splitting of adsorbed SiH3Cl into adsorbed SiH3 and one chlorine adatom on the silicon-terminated (210) face of TiSi (axis lengths b < c < a) by harmonic transition-state theory on r²SCAN+rVV10//rev-vdW-DF2 (remark: the same calculation in rev-vdW-DF2 missed its lab check on barriers) → log₁₀ of the forward rate constant kf (s⁻¹) at 200 °C 12.2, log₁₀ of the forward rate constant kf (s⁻¹) at 300 °C 12.3, log₁₀ of the forward rate constant kf (s⁻¹) at 400 °C 12.4, base-10 logarithm of the per-site reverse rate constant in s⁻¹ at 300 °C and unit coverages 9.6, base-10 logarithm of the reactive sticking coefficient at 300 °C 0.0